Calculated properties

| crystal | case | method | remark | E$_{vac}$(with adsorbate) − E$_{vac}$(without adsorbate) [eV] |
|---|---|---|---|---|
| Si0.5Ge0.5(100)-(2×1), with one Cl on each dimer atom | intact adsorbed aniline, coverage 0.82 per nm² | r²SCAN on r²SCAN+rVV10 geometries | one random arrangement of the alloy | -0.92 |
| amorphous HfO2 with 6.7 OH per nm² | adsorbed product of the step O-H* + O-Hf(NMe2)3* → (O)2Hf(NMe2)2* + HNMe2 (earlier: Hf(NMe2)4 binds at O-H and loses NMe2 as HNMe2), coverage 0.84 per nm² | r²SCAN on r²SCAN+rVV10 geometries | one small patch, and a learned potential made the glass; the product may have lower forms | 0.10 |
| hydroxylated α-Al2O3(0001), with 15.3 bridging OH per nm² | intact adsorbed PhSH, coverage 0.73 per nm² | r²SCAN on r²SCAN+rVV10 geometries | - | 0.29 |
| bare Si(111), with adatoms and rest atoms (2×2) | reacted SiMe3Cl (split into C3H9Si (on Si) and Cl (on Si)), coverage 0.65 per nm² | r²SCAN on r²SCAN+rVV10 geometries | the real surface's full reconstruction is left out; other products may be lower | -0.13 |
| bare, unpassivated (-111) surface of the monoclinic polymorph of ZrO$_{2}$ | intact adsorbed Si2H6, coverage 0.75 per nm² | r²SCAN on r²SCAN+rVV10 geometries | at best metastable, as a reacted form is lower | 0.28 |